Simulation summary

Formula  Space group  Case  lab value  Method  Remark  Result
C40 titanium disilicide (0001)  #180  thickness t = 8.7 Å  bulk TiSi2 (ε): band gap 0 eV (metallic, no gap)  hybrid DFT (HSE06)  -  calculated band gap 0.00 eV
V5Pd (100)  #12  thickness t = 17.7 Å  -  DFT (r2SCAN)  -  DOS within ~0.2 eV of EF 0.910 states/eV per atom
Fe3Al2  Fdd2  -  -  DFT (r2SCAN)  -  magnetization M 1.41 μB per atom
MgCd3STe3  R3m  -  -  DFT-LDA  -  electron effective mass 0.08 m_e
SrCaW2O8  #3  -  -  DFT (r2SCAN)  -  electron effective mass 2.68 m_e
TiNi2Cu (100)  #59  thickness t = 8.3 Å  -  DFT (r2SCAN)  -  surface formation energy 2.12 J m-2
KNaZn3O4  #8  v_O^0 (next to 1 Na and 3 Zn), 27-atom cell, chemical potentials of the pure elements  -  hybrid DFT (HSE06)  doubtful: it includes the strain energy of another functional's geometry  E_form 3.97 eV
FrBe2BO3F2  #155  v_Fr^0, supercell of 36 atoms  -  LAK  -  net spin magnetization integrated over the cell 1 Bohr magnetons; maximum local spin moment 0.083 Bohr magnetons
TiMoS2Se2  #156  Cl_S (next to 3 Ti), on 1 of 8 sublattice sites  -  DFT-LDA  -  substitution energy -0.79 eV
SnGeSi6  #25  v_Sn^0, supercell of 32 atoms  -  DFT (r2SCAN)  -  mean radial displacement of the defect's first coordination shell (positive outward) -0.262 Å; max. displacement of host atoms 0.603 Å
Sc2SnN  -  (11-20) film, about 10 Å thick (on the ordered crystal's own axes), with Y for the outermost Sc  -  DFT (PBEsol)  -  DOS within ~0.2 eV of EF 0.492 states/eV per atom
cobalt sulfarsenide  #198  Sb_As, on 1 of 8 sublattice sites  undoped CoAsS (cobaltite, Pca21): band gap 0.5 eV  DFT (r2SCAN)  -  calculated largest spacing between adjacent energy levels near the Fermi level 0.999 eV; calculated energy separation between the highest filled and lowest empty states 0.999 eV